Computed values

W3B2 (space group P4/mbm, #127) by the Boltzmann equation for a metal (on r²SCAN's electron-phonon coupling, with PBEsol's spin-orbit correction) → electron λ_mfp (300 K, r2SCAN, any SOC correction applied) 4.6 nm, phonon-limited electrical resistivity at 300 K (r2SCAN, including any spin-orbit correction) 25.48 μΩ·cm, line resistivity at 8 nm linewidth and 300 K (square cross-section, r2SCAN with any spin-orbit coupling correction) 35.5 μΩ·cm, τ_Drude(300 K) 5.97 fs, r2SCAN electrical resistivity anisotropy ratio (max/min, including any SOC correction) 1.38, minimum over directions of the phonon-limited resistivity ρ at 300 K (r2SCAN, with SOC correction if any) 23.16 μΩ·cm
YZn3Ga (space group I4mm, #107) by r2SCAN → E_f -0.47 eV/atom
MgCdSeS (space group P3m1) by derived from AMSET without the carriers' screening of phonons (r²SCAN's bands fitted to HSE06's, with spin-orbit coupling), and from the phonons' Boltzmann equation (r²SCAN) → ZT_max (n-type, T = 600 K, κph scaled from 300 K) 0.0438
BaAg4Al6 (space group P-6m2, #187) by r2SCAN → bulk modulus B0 78 GPa
MgAlSi (space group Pnma, #62) by r2SCAN → TD-DFT optical penetration depth δp at λ = 30.4 nm 498.2 nm, TD-DFT optical penetration depth δp at λ = 58.4 nm 178.7 nm, 30.4 nm reflectivity calculated with time-dependent DFT 0.08 %, 58.4 nm reflectivity calculated with time-dependent DFT 2.8 %, attenuation length at λ = 30.4 nm normalized to its value at λ = 58.4 nm 2.8
SrLaCuSi3 (space group Cmmm, #65) by r2SCAN → principal plasma energy ratio ħω_p,mid/ħω_p,max 0.92, solar-weighted absorptance of a planar surface 55 %, light transmittance τv of a layer of thickness 10 nm under daylight illumination 28 %, localized surface plasmon resonance quality factor −ε1/ε2 at 633 nm 0.00, spectral reflectance at 633 nm 41 %, reflectivity difference ΔR between polarisations at λ = 633 nm 21 points
Ni8GeSi7 (space group P-1) by r2SCAN → E_f -0.44 eV/atom
NiRh3 (space group P63/mmc, #194) by r²SCAN, from the Fermi surface → average plasma frequency ωp 5.63 eV
RuIrO4 (space group Cmmm, #65) by r2SCAN → crystallographic density Dx 9.39 g/cm3, formation energy ΔEcp relative to the most competing phases -4 meV/atom, cohesive energy 5.21 eV/atom, electronic density of states at the Fermi level N(EF) 0.35 per eV per atom
Zn2V3O8 (space group P63mc, #186) by r²SCAN+U → V/N 10.5 Å³ per atom
Sc3AlB4 (space group Pmmm, #47) by PBEsol → E_f -0.75 eV/atom
Cu2NiSiO5 (space group C2/m, #12) by r²SCAN+U (remark: without LO-TO splitting) → highest phonon wavenumber at q = 0 (without LO–TO splitting) 970 cm⁻¹
CaMn2Bi2 (space group P-3m1, #164) by r2SCAN → magnetization M 0.00 Bohr magnetons per atom
NaGaS2 (space group I-42d) by HSE06 → theoretical direct gap Eg^dir 3.81 eV, crystallographic density Dx 2.81 g/cm3, formation energy ΔEcp relative to the most competing phases -38 meV/atom
Mg2SnSiP4 (space group I-4, #82), temperature: 300 by Boltzmann equation in the hybrid HSE06 → mean phonon thermal conductivity at 300 K from Boltzmann transport with the HSE06 hybrid functional 17.30 W/mK, phonon thermal conductivity κph in the direction where it is lowest, from the Boltzmann equation with HSE06 at 300 K 17.13 W/mK, lattice thermal conductivity anisotropy ratio κ_max/κ_min at 300 K (BTE, HSE06) 1.01, HSE06 mean relative line width of the phonon modes at 300 K from the Peierls-Boltzmann equation 0.60 %, wave-like tunneling fraction of κL at 300 K from the Boltzmann transport equation with HSE06 0.51 %
Mo3B4 (space group Immm, #71) by r2SCAN → crystallographic density Dx 8.18 g/cm3, formation energy ΔEcp relative to the most competing phases 61 meV/atom, cohesive energy 6.38 eV/atom, electronic density of states at the Fermi level N(EF) 0.42 per eV per atom
SrTb2O4 (space group Pnma) by Boltzmann equation in the hybrid HSE06 → wave-like tunneling fraction of κL at 300 K from the Boltzmann transport equation with HSE06 13.00 %, lattice thermal conductivity anisotropy ratio κ_max/κ_min at 300 K (BTE, HSE06) 2.64, phonon thermal conductivity κph in the direction where it is lowest, from the Boltzmann equation with HSE06 at 300 K 2.21 W/mK, HSE06 mean relative line width of the phonon modes at 300 K from the Peierls-Boltzmann equation 3.30 %, mean phonon thermal conductivity at 300 K from Boltzmann transport with the HSE06 hybrid functional 3.45 W/mK, orientation-averaged phonon thermal conductivity at 300 K for a crystallite size of 20 nm, calculated with the HSE06 hybrid functional 1.94 W/mK
beta-AgGaO2 by AMSET without the carriers' screening of phonons (r²SCAN's bands fitted to HSE06's, with spin-orbit coupling) → Fröhlich scattering fraction for holes in the impurity-free crystal at 600 K 71 %, thermoelectric power factor (PF) anisotropy ratio, best/worst axis, with hole doping optimized for the best axis (AMSET, T = 600 K) 2.8, peak thermoelectric power factor (PF) for holes along the most favorable axis calculated with AMSET at 600 K 2.1 μW/(cm K²), AMSET electrical conductivity at 600 K for a hole concentration of 10¹⁹ cm⁻³ 0.00 S/cm, μh (p = 10¹⁹ cm⁻³, 600 K, AMSET) 0.0 cm²/(V s)
Ho3CuGeS7 (space group P63, #173) by Boltzmann equation in the hybrid HSE06 → wave-like tunneling fraction of κL at 300 K from the Boltzmann transport equation with HSE06 11.01 %, lattice thermal conductivity anisotropy ratio κ_max/κ_min at 300 K (BTE, HSE06) 1.18, phonon thermal conductivity κph in the direction where it is lowest, from the Boltzmann equation with HSE06 at 300 K 1.71 W/mK, HSE06 mean relative line width of the phonon modes at 300 K from the Peierls-Boltzmann equation 2.01 %, directionally averaged HSE06 κL at 300 K 1.81 W/mK
InTe (space group Fm-3m) by r2SCAN → bulk modulus B0 46 GPa [expt.: bulk modulus = 69.7 GPa (6-coordinate)]
AgZn2InS4 (space group I-42m) by HSE06 → E_f -0.75 eV/atom
GeSiS3 (space group P21/c), gap: HSE06, wavelength: 193, period: 100, width: 30, height: 270 by Meep, on r²SCAN with the gap of HSE06 → ER of the wire-grid polarizer (WGP) at 193 nm 54.5 dB, transmittance of the wire-grid polariser at a wavelength of 193 nm 9 %
Ag2GeSe2S (space group Cmc21, #36), (100) slab by r²SCAN+rVV10 → γ_surf 0.24 J m-2
Ba4CaCu2O6(CO3) (space group Amm2) by r²SCAN+U+rVV10 → crystallographic density Dx 5.40 g/cm3, formation energy ΔEcp relative to the most competing phases 8 meV/atom